First-principles data

DFT (PBE) predicts that a sheet of TiCl$_{3}$ has an average nearest-neighbor distance ⟨d$_{NN}$⟩ of 2.427 Å, an out-of-plane distance between the outermost atoms of 2.819 Å and an average nearest-neighbor distance at the 6-coordinate Ti site of 2.427 Å.

DFT (PBEsol) predicts that Ta2MoLi (Fm-3m) (on the lattice of Ta2MoZn) has an average nearest-neighbor distance ⟨d$_{NN}$⟩ of 2.755 Å and an average nearest-neighbor distance at the 8-coordinate Li site of 2.755 Å.